Computed values

Calculations on a (11-20)-oriented surface of BaCaIrGa in R3m (4.3 Å slab) with r2SCAN+D3(BJ)-ATM+SOC (remark: doubtful: it includes the strain energy of another functional's geometry) yield a specific surface energy of 0.7 J/m2. Calculations on the (11-20) surface of V2IrC in R3m (5.6 Å film) with hybrid DFT (HSE06) (remark: doubtful: it includes the strain energy of another functional's geometry) yield a specific surface energy of 3.4 J/m2. With r2SCAN+SOC, we obtain for a (001)-oriented surface of Zr6Zn5In in Immm (6.5 Å slab) (remark: doubtful: it includes the strain energy of another functional's geometry) a specific surface energy of 1.7 J/m2. With HSE12s, we obtain for the (100) surface of GdScGe in I4/mmm (6.3 Å film) (remark: doubtful: it includes the strain energy of another functional's geometry) a specific surface energy of 1.4 J/m2.